First-principles data

| Compound | Symmetry | Case | Theory | Remark | Defect formation energy [eV] |
|---|---|---|---|---|---|
| Al₃PO₇ | R3m | neutral oxygen vacancy defect (3-fold site), 33-atom supercell, referenced to the pure elements | DFT-HSE06 | doubtful: it includes the strain energy of another functional's geometry | 7.22 |
| Ga₂In₂STe₅ | Cm | neutral sulfur antisite on the tellurium site (next to 1 Ga and 2 In), 30-atom supercell, referenced to the pure elements | MACE-MPA-0+D3(BJ) (machine-learned potential) | - | -0.65 |
| Rh₂MgSi | Fm3̄m | neutral rhodium vacancy defect, 32-atom supercell, referenced to the pure elements | PET-MAD-S 1.6 (machine-learned potential) | - | 1.27 |
| Pd11In5 | P2/m | neutral Pd vacancy (site 2 of 7), 32-atom cell, In-rich | DFT-HSE06 | doubtful: it includes the strain energy of another functional's geometry | 0.51 |
| Nb₂Ba₃LiO₉ | P3̄m1 | neutral oxygen vacancy defect (next to 1 Li and 1 Nb), 30-atom supercell, referenced to the pure elements | SevenNet-0 (machine-learned potential) | - | -0.08 |
| Mo₁₃W₂ | P1̄ | neutral molybdenum vacancy defect (site 6 of 7), in the molybdenum-rich limit, using a cell of 30 atoms | DFT-r2SCAN | - | 3.27 |
| Pb₈Se₃Te₅ | Pmm2 | neutral tellurium vacancy defect (site 2 of 3), 32-atom supercell, referenced to the pure elements | DFT-HSE06 | - | 2.18 |
| YNi2GeP | I4mm | neutral P interstitial, 25-atom cell, from the pure elements | DFT-PBEsol | - | 3.19 |
| double perovskite ReLa₂LiO₆ | - | neutral oxygen vacancy defect (site 2 of 3), 40-atom supercell, referenced to the pure elements | MS0 | doubtful: it includes the strain energy of another functional's geometry | 5.27 |
| Y5SiSe5 | P-1 | neutral Y vacancy (site 2 of 3), 33-atom cell, from the pure elements | DFT-HSE06 | doubtful: it includes the strain energy of another functional's geometry | 3.52 |
| Y2CuSe | P21/m | neutral Se vacancy, 32-atom cell, from the pure elements | AM05 | doubtful: it includes the strain energy of another functional's geometry | 4.46 |
| Ga₄Se₃S | C2/m | neutral selenium vacancy defect (site 2 of 3), 32-atom supercell, referenced to the pure elements | PET-OMat-S (machine-learned potential) | doubtful: it includes the strain energy of another functional's geometry | 2.51 |
| Zn₂HgSSe₂ | P3m1 | neutral sulfur antisite on the selenium site (next to 1 Hg and 3 Zn), 24-atom supercell, referenced to the pure elements | DFT-r2SCAN | - | -0.12 |
| In₃Au₃Sr | Pmmn | neutral boron interstitial defect, 28-atom supercell, referenced to the pure elements | PET-OMAD-S (machine-learned potential) | - | 2.12 |
| PtSSe | P-3m1 | neutral Se vacancy, 24-atom cell, from the pure elements | r2SCAN+D3(BJ) | - | 2.09 |
| Al₆GaP₄As₃ | Imm2 | neutral arsenic antisite on the phosphorus site (site 2 of 2), 28-atom supercell, referenced to the pure elements | DFT-r2SCAN | - | 0.24 |